DFT (PBEsol) gives Ru solute at the Σ17 (530)[001] symmetrical tilt GB in bcc Mo (solute concentration at the boundary of 1 atom/0.87 nm²) (remark: the same calculation in r2SCAN missed its lab check) a segregation energy at the most stable site, relative to a substitutional site in bulk Mo (negative = favorable segregation) of -1.03 eV.